1. MoC (P63/mmc), (10-10) surface, 12.6 Å film: SevenNet-0 (machine-learned potential) surface energy σ 2.13 J m⁻²
2. Hf2ZrTiN4 (I4/mmm): r²SCAN density of states within about 0.4 eV of the Fermi energy 0.365 states/eV per atom
3. In (Cmce): PBE+D3(BJ) density of states within about 0.2 eV of the Fermi energy 0.246 states/eV per atom, mean Fermi speed 7.465 10⁵ m/s
4. (001) Ge$_4$Si$_2$Ta$_3$ surface (C222, orthorhombic), t$_{film}$ = 13.4 Å: GGA-PBE density of states within about 0.2 eV of the Fermi energy 0.653 states/eV per atom
5. MoS$_2$ (molybdenum(IV) sulfide), neutral Mo monovacancy in a sheet, supercell of 36 atoms at an in-plane biaxial strain of +1.5%: HSE06@PBE conduction band minimum below the vacuum level 5.27 eV
6. I$_4$MgZn (P2/m, monoclinic), isolated sheet, 1L: r2SCAN+D3(BJ) average electron effective mass 0.39 m0
7. AlPO$_4$ (aluminum orthophosphate) (P2$_1$, monoclinic): GGA-PBE calculated lowest direct band-gap energy E$_{dir}$ 5.451 eV
8. InN$_3$ScY (I4mm, tetragonal), Al incorporated on the Sc sublattice, on 1 of 5 sublattice sites: GGA-PBEsol (remark: doubtful: it includes the strain energy of another functional's geometry) substitutional energy 2.54 eV
9. Al$_2$As$_{10}$Ga$_3$In$_5$ (Pm, monoclinic): PET-OMat-S (machine-learned potential) volume per atom 26.6 Å³/atom
10. HfSSe (P6$_3$mc, hexagonal), isolated sheet, 3L: PBE+D3(BJ) calculated bandgap 0.36 eV
11. GeSi (I-4m2, tetragonal), Ga incorporated on the Si sublattice (next to 2 Ge and 2 Si), on 1 of 15 sublattice sites: GGA-PBEsol substitutional energy 0.39 eV
12. CdPb (R-3m), (11-20) surface, 6.8 Å film: LDA (remark: doubtful: it includes the strain energy of another functional's geometry) surface energy σ 0.42 J m⁻²
13. GeHfO$_8$Zr$_2$ (Pm, monoclinic), Sc incorporated on the Zr sublattice (site 1 of 2), on 1 of 4 sublattice sites: GGA-PBEsol unit-cell edge length a 6.299 Å, b-axis lattice constant 3.902 Å, lattice constant c 9.365 Å, mean dopant–neighbour distance over the 5 closest atoms 2.048 Å, volume change per atom -0.960 %
14. GeO$_8$Sn$_3$ (Pmmm, orthorhombic), P incorporated on the O sublattice (site 1 of 4), on 1 of 16 sublattice sites: GGA-PBE total spin magnetic moment of the cell 1.042 μB, maximum atom-resolved spin moment 0.314 μB
15. MnNiAl2 (P4/mmm): rev-vdW-DF2 density of states within about 0.2 eV of the Fermi energy 0.438 states/eV per atom, mean Fermi speed 4.549 10⁵ m/s, degree of spin polarisation around E$_F$ -31.04 %, maximum atom-resolved spin moment 1.936 μB
16. cubic strontium titanium oxide, neutral Sr monovacancy, 35-site supercell: PBE+U (remark: doubtful) total spin magnetic moment of the cell 1.997 μB